Compound & Case & Theory & Remark & E$_{pen}$ through the adlayer (relative to the gas phase) [eV] \\
\hline
Al(N(CH3)2)3 adsorbed on Al/Sc-terminated Al3Sc(111) precovered with 2.0 acac per nm² & 2.03 nm² cell, acac: acetylacetonate & optB88-vdW//rev-vdW-DF2 & a rough estimate, and no saddle; the path's top lies elsewhere & 0.04 \\